DFT results

HfCuSi [Pnma] was studied in Eliashberg theory (on r2SCAN's linear response, with PBEsol's spin-orbit correction), where its r2SCAN electronic specific heat coefficient γ, including any spin-orbit correction equals 3.52 mJ/(mol K²), its superconducting transition temperature from anisotropic Eliashberg theory in r2SCAN, including any correction for spin-orbit coupling equals 0.0 K, its dimensionless e-ph coupling constant equals 0.28, its T_c (iso. Eliashberg, r2SCAN, incl. any SOC correction) equals 0.0 K, its r2SCAN λ⟨ω²⟩ with spin-orbit correction where applied equals 157 meV² and its Allen–Dynes logarithmic average frequency equals 18.5 meV.
Within PBE0, scheelite zirconium orthogermanate is found to have a clamped-ion dielectric permittivity ε(∞) of 4.25, a lowest optical phonon frequency ω_opt(Γ) of 172 cm^-1 and a wavenumber of the highest vibrational mode at the Brillouin zone center with TO–LO splitting of 848 cm^-1.
Within r²SCAN, YAlCO [P6_3mc] is found to have an average volume per atom of 13.4 Å³/atom.
Within r2SCAN+rVV10, the (105) surface of Gd5Ni2Sb [I4/mcm] is found to have an E_surf of 1.14 J/m².
Within r2SCAN+rVV10, PbAl2Br8 [C2/m] is found to have an average volume per atom of 34.1 Å³/atom.
Within r²SCAN, CaB2C6 [Fmm2] is found to have a magnetic moment of 0.00 μB/atom.
SiTe2 (silicon ditelluride) [C2/c] (temperature: 600, bands: hse06, carriers: electrons, doping: 19) was studied in strained cells' stresses (r2SCAN+rVV10), where its P-wave modulus (AMSET input) equals 39 GPa.
Within PBEsol, a (118) slab of SrZnBi2 [I4/mmm] is found to have a work function of 3.54 eV.
Within r²SCAN, NaNb2O4(AsO4) [P2_1/c] is found to have a lattice contribution to the thermal conductivity along a at room temperature (Boltzmann transport, r2SCAN functional) of 2.78 W/(m K), a b-axis κ_l at room temperature obtained by solving the BTE with the r²SCAN functional of 1.19 W/(m K), a c-axis phonon thermal conductivity κ_ph at room temperature (Boltzmann transport equation, r²SCAN meta-GGA) of 1.65 W/(m K), a MFP below which phonons contribute 50% of κ_lat at room temperature (r²SCAN, BTE) of 11.9 nm, an isotopically pure average lattice thermal conductivity at room temperature (r2SCAN, BTE) of 1.87 W/(m K) and a 4ph scattering rate Γ_4ph normalised by the total rate for heat-carrying modes at room temperature (BTE with r2SCAN force constants) of 11.6 %.
Within r²SCAN, A15 V3Ge is found to have an E_p,mid/E_p,max of the three principal plasma energies of 1, a flat-surface solar absorptance of 38 %, a visible light transmittance of a film 10 nm thick of 15 %, a quasi-static Q_LSPR (−ε_1/ε_2) at 633 nm of 0.00, a reflectance at 633 nm of 60 % and a 633 nm reflectivity contrast between light polarizations of 0 points.
A (331) slab of pyrochlore Y2Mn2O7 was studied in r2SCAN+U (remark: may be polar), where its E_surf equals 1.57 J/m².
Within r²SCAN, Zn3BeSe4 [P-43m] is found to have a mass density of 5.09 g/cc, an E_hull (compound itself excluded from the hull) of 17 meV per atom and a cohesive energy of 3.15 eV/atom.
SrPd2Ag3 [P6/mmm] was studied in r²SCAN, where its enthalpy of formation equals -0.34 eV/atom.
Within HSE06, AgCu2SbS4 [I-42m] (temperature: 300) is found to have a κ_L,c (300 K, BTE, HSE06) of 1.69 W/(m K).
Ba3Lu4O9 [R3] was studied in r2SCAN0, where its static ε_r equals 26.0.
K2Zn2O3 [P2_1/c] was studied in r²SCAN, where its enthalpy of formation equals -1.55 eV/atom.